Simulation summary

MgRh2Si (Fm-3m)
functional: r2SCAN
shear modulus G: 91.5 GPa
Young's modulus of elasticity: 238 GPa
transverse contraction ratio: 0.30
density: 8.14 g/cc
B: 201 GPa
universal anisotropy index (5G_V/G<sub>R</sub> + K<sub>V</sub>/K<sub>R</sub> − 6): 0.04

Ba<sub>5</sub>Pd<sub>2</sub>Sn (I4/mcm, no. 140)
functional: r2SCAN
shear modulus G: 10.2 GPa
Young's modulus of elasticity: 27.0 GPa
transverse contraction ratio: 0.32
density: 5.58 g/cc
B: 24.9 GPa
universal anisotropy index (5G_V/G<sub>R</sub> + K<sub>V</sub>/K<sub>R</sub> − 6): 0.38

Al<sub>4</sub>SnTe<sub>7</sub> (Pmn2<sub>1</sub>, no. 31)
functional: r2SCAN+rVV10
shear modulus G: 13.3 GPa
Young's modulus of elasticity: 33.0 GPa
transverse contraction ratio: 0.24
density: 4.57 g/cc
B: 21.4 GPa
universal anisotropy index (5G_V/G<sub>R</sub> + K<sub>V</sub>/K<sub>R</sub> − 6): 0.57

MgPt<sub>6</sub>Sn (P4/mmm, no. 123)
functional: r2SCAN
shear modulus G: 76.6 GPa
Young's modulus of elasticity: 205 GPa
transverse contraction ratio: 0.34
density: 17.4 g/cc
B: 215 GPa
universal anisotropy index (5G_V/G<sub>R</sub> + K<sub>V</sub>/K<sub>R</sub> − 6): 0.27

V<sub>6</sub>NiAu (Pm-3, no. 200)
functional: r2SCAN
shear modulus G: 94.3 GPa
Young's modulus of elasticity: 240 GPa
transverse contraction ratio: 0.27
density: 8.60 g/cc
B: 176 GPa
universal anisotropy index (5G_V/G<sub>R</sub> + K<sub>V</sub>/K<sub>R</sub> − 6): 0.49

Zr<sub>3</sub>Mn<sub>2</sub>Ni (P4/mmm, no. 123)
functional: r2SCAN
shear modulus G: 47.4 GPa
Young's modulus of elasticity: 123 GPa
transverse contraction ratio: 0.29
density: 6.80 g/cc
B: 98.3 GPa
universal anisotropy index (5G_V/G<sub>R</sub> + K<sub>V</sub>/K<sub>R</sub> − 6): 0.44

Fe<sub>4</sub>Rh<sub>3</sub> (I4/mmm, no. 139)
functional: r2SCAN
shear modulus G: 89.5 GPa
Young's modulus of elasticity: 234 GPa
transverse contraction ratio: 0.31
density: 9.65 g/cc
B: 204 GPa
universal anisotropy index (5G_V/G<sub>R</sub> + K<sub>V</sub>/K<sub>R</sub> − 6): 1.1

Zr5In (Cmmm)
functional: r2SCAN
shear modulus G: 35.9 GPa
Young's modulus of elasticity: 95.7 GPa
transverse contraction ratio: 0.33
density: 6.94 g/cc
B: 95.9 GPa
universal anisotropy index (5G_V/G<sub>R</sub> + K<sub>V</sub>/K<sub>R</sub> − 6): 1.4

Cs<sub>2</sub>K<sub>2</sub>B<sub>10</sub>O<sub>17</sub> (C2/c, no. 15)
functional: r2SCAN
shear modulus G: 19.8 GPa
Young's modulus of elasticity: 49.8 GPa
transverse contraction ratio: 0.26
density: 2.89 g/cc
B: 27.0 GPa
universal anisotropy index (5G_V/G<sub>R</sub> + K<sub>V</sub>/K<sub>R</sub> − 6): 7.5

Y<sub>2</sub>RhIrSi<sub>4</sub> (Amm2, no. 38)
functional: r2SCAN
shear modulus G: 43.4 GPa
Young's modulus of elasticity: 118 GPa
transverse contraction ratio: 0.36
density: 6.83 g/cc
B: 135 GPa
universal anisotropy index (5G_V/G<sub>R</sub> + K<sub>V</sub>/K<sub>R</sub> − 6): 0.34

Y<sub>2</sub>Ge<sub>2</sub>O<sub>7</sub> (C2/m, no. 12)
functional: r2SCAN
shear modulus G: 50.0 GPa
Young's modulus of elasticity: 133 GPa
transverse contraction ratio: 0.33
density: 4.66 g/cc
B: 127 GPa
universal anisotropy index (5G_V/G<sub>R</sub> + K<sub>V</sub>/K<sub>R</sub> − 6): 1.3

Cr<sub>6</sub>BC<sub>3</sub> (Amm2, no. 38)
functional: r2SCAN
shear modulus G: 159 GPa
Young's modulus of elasticity: 382 GPa
transverse contraction ratio: 0.20
density: 6.46 g/cc
B: 213 GPa
universal anisotropy index (5G_V/G<sub>R</sub> + K<sub>V</sub>/K<sub>R</sub> − 6): 0.12

C<sub>13</sub>H<sub>14</sub>O<sub>5</sub> (P2<sub>1</sub>, no. 4)
functional: r2SCAN+rVV10
shear modulus G: 6.8 GPa
Young's modulus of elasticity: 17.7 GPa
transverse contraction ratio: 0.30
density: 1.54 g/cc
B: 14.0 GPa
universal anisotropy index (5G_V/G<sub>R</sub> + K<sub>V</sub>/K<sub>R</sub> − 6): 2.0

TlMnCl<sub>3</sub> (Pnma, no. 62)
functional: r2SCAN+U+rVV10
shear modulus G: 13.3 GPa
Young's modulus of elasticity: 34.8 GPa
transverse contraction ratio: 0.31
density: 4.93 g/cc
B: 30.2 GPa
universal anisotropy index (5G_V/G<sub>R</sub> + K<sub>V</sub>/K<sub>R</sub> − 6): 0.58
measured: TlMnCl3 (phase not stated): density 4.74 g/cm³ (297 K, immersion in n-dodecane)

NaTaN<sub>2</sub> (R-3m, no. 166)
functional: r2SCAN
shear modulus G: 107 GPa
Young's modulus of elasticity: 258 GPa
transverse contraction ratio: 0.21
density: 8.10 g/cc
B: 136 GPa
universal anisotropy index (5G_V/G<sub>R</sub> + K<sub>V</sub>/K<sub>R</sub> − 6): 1.8

YRuIn (P-62m, no. 189)
functional: r2SCAN
shear modulus G: 25.1 GPa
Young's modulus of elasticity: 69.9 GPa
transverse contraction ratio: 0.39
density: 8.00 g/cc
B: 107 GPa
universal anisotropy index (5G_V/G<sub>R</sub> + K<sub>V</sub>/K<sub>R</sub> − 6): 2.9

ZrTi<sub>4</sub>Zn (P4/mmm, no. 123)
functional: r2SCAN
shear modulus G: 41.6 GPa
Young's modulus of elasticity: 111 GPa
transverse contraction ratio: 0.33
density: 5.44 g/cc
B: 110 GPa
universal anisotropy index (5G_V/G<sub>R</sub> + K<sub>V</sub>/K<sub>R</sub> − 6): 2.3

BaLaAu<sub>2</sub>Zn<sub>2</sub> (P-3m1, no. 164)
functional: r2SCAN
shear modulus G: 16.7 GPa
Young's modulus of elasticity: 45.5 GPa
transverse contraction ratio: 0.37
density: 8.63 g/cc
B: 54.0 GPa
universal anisotropy index (5G_V/G<sub>R</sub> + K<sub>V</sub>/K<sub>R</sub> − 6): 0.34

LaNiP<sub>2</sub> (I-4m2, no. 119)
functional: r2SCAN
shear modulus G: 70.8 GPa
Young's modulus of elasticity: 176 GPa
transverse contraction ratio: 0.24
density: 5.84 g/cc
B: 113 GPa
universal anisotropy index (5G_V/G<sub>R</sub> + K<sub>V</sub>/K<sub>R</sub> − 6): 0.19

WOF<sub>3</sub> (P2<sub>1</sub>2<sub>1</sub>2<sub>1</sub>, no. 19)
functional: r2SCAN+U
shear modulus G: 26.7 GPa
Young's modulus of elasticity: 64.7 GPa
transverse contraction ratio: 0.21
density: 6.52 g/cc
B: 33.8 GPa
universal anisotropy index (5G_V/G<sub>R</sub> + K<sub>V</sub>/K<sub>R</sub> − 6): 1.0

Cr<sub>3</sub>O<sub>5</sub> (C2/c, no. 15)
functional: r2SCAN+U
shear modulus G: 115 GPa
Young's modulus of elasticity: 293 GPa
transverse contraction ratio: 0.27
density: 4.96 g/cc
B: 212 GPa
universal anisotropy index (5G_V/G<sub>R</sub> + K<sub>V</sub>/K<sub>R</sub> − 6): 0.42

Ca<sub>3</sub>Mg<sub>7</sub>Zn<sub>2</sub> (R-3m, no. 166)
functional: r2SCAN
shear modulus G: 22.7 GPa
Young's modulus of elasticity: 56.2 GPa
transverse contraction ratio: 0.24
density: 2.30 g/cc
B: 35.6 GPa
universal anisotropy index (5G_V/G<sub>R</sub> + K<sub>V</sub>/K<sub>R</sub> − 6): 0.25

C16H28Mg3N2O24 (P-1)
functional: r2SCAN+rVV10
shear modulus G: 16.9 GPa
Young's modulus of elasticity: 43.6 GPa
transverse contraction ratio: 0.29
density: 1.84 g/cc
B: 29.1 GPa
universal anisotropy index (5G_V/G<sub>R</sub> + K<sub>V</sub>/K<sub>R</sub> − 6): 4.3

Hf3Ge2P (Immm)
functional: r2SCAN
shear modulus G: 76.2 GPa
Young's modulus of elasticity: 192 GPa
transverse contraction ratio: 0.26
density: 10.3 g/cc
B: 132 GPa
universal anisotropy index (5G_V/G<sub>R</sub> + K<sub>V</sub>/K<sub>R</sub> − 6): 1.2